Q: What does PBEsol give for Ti7TaSiC3 (Cm, No. 8) (+1.5% shear strain between [001] and [010])?
A: The density of states within about 0.4 eV of the Fermi level is 0.677 states/eV per atom, the energy relative to the unstrained cell is 0.121 meV/atom and the shear stress is 0.183 GPa.

Task: estimate the PBE result for VN (vanadium nitride) (P63/mmc, No. 194) (on the lattice of FeN).
Answer: density of states within about 0.2 eV of the Fermi level 0.603 states/eV per atom and mean Fermi velocity 2.937 10⁵ m/s

Task: estimate the PBEsol result for MoPbS4 (Cmmm, No. 65).
Answer: formation energy -0.2 eV/atom

Q: What does PBE give for Ta3Ru2 (P4/mmm, No. 123)?
A: The density of states within about 0.2 eV of the Fermi level is 0.952 states/eV per atom.